| compound | space group | case | method | remark | result |
|---|---|---|---|---|---|
| AlInP2 | P-4m2, no. 115 | C incorporated on the In sublattice | r2SCAN with HSE06 band edges | this method missed its lab check on levels | ZPL energy for hole capture by the 0 charge state 1.27 eV; lattice relaxation energy for hole capture by the 0 charge state 0.71 eV; ⟨ħω⟩ (h⁺ capture, initial q = 0) 16 meV; lower bound on the Huang–Rhys factor S for hole capture in charge state 0 44.8; classical barrier ΔE_b for non-radiative hole capture in the 0 charge state 0.11 eV; 300 K emission peak width (FWHM) for capture of a VBM hole by the 0 charge state 0.46 eV |
| Si(OH)3-SiH(SiH3)2(aq) | - | prior to attack on the bond marked by the dash | ωB97M-V/SMD//B3LYP-D4 | - | Wiberg bond index (WBI) for the Si-Si bond to the departing group 0.88; IAO atomic charge at the Si centre 1.58 e; IAO atomic charge on the departing Si atom -0.10 e; HOMO level -9.696 eV; E(LUMO) (may correspond to a diffuse state) 0.729 eV |